First-principles data

Formula  Case  Theory  Remark  E_kin,proj(t = 46.7 fs) [eV]  E_kin,proj(t = 58.6 fs) [eV]  E_kin,proj(t = 123.7 fs) [eV]  E_kin,proj(t = 192.7 fs) [eV]  E_kin,proj(t = 279.2 fs) [eV]  E_kin,proj(t = 362.5 fs) [eV]
HfO2(-111) (monoclinic, clean surface)  one impact of a neutral 25 eV Br atom, perpendicular impact on a slab at 0 K, lateral offsets of 0.80 Å from O lying 1.2 Å below the uppermost host atom and 1.59 Å from Hf lying 1.2 Å below it, depth negative above that atom  r²SCAN molecular dynamics  one trajectory, not a mean  9.06  5.97  0.91  2.76  1.00  0.72